1. lead tin telluride (PbSnTe$_{2}$) (No. 10): WC (remark: doubtful: it includes the strain energy of another functional's geometry) E − E(C2/m ordering) 3.073 meV/atom
2. Hf$_{4}$CN$_{2}$ (No. 1), 75% unlike-species pairs, P1 ordering: optPBE-vdW (remark: doubtful: it includes the strain energy of another functional's geometry) E − E(C2/m ordering) -19.81 meV/atom
3. SrCa2In2As4 (P-1), P-1 order: HSE (remark: doubtful: it includes the strain energy of another functional's geometry) E − E(C2/m ordering) 15.12 meV/atom
4. platinum niobium sulfide (PtNb$_{2}$S$_{6}$) (No. 2), P$\bar{1}$ atomic arrangement: BEEF-vdW (remark: doubtful: it includes the strain energy of another functional's geometry) E − E(C2/m ordering) -0.105 meV/atom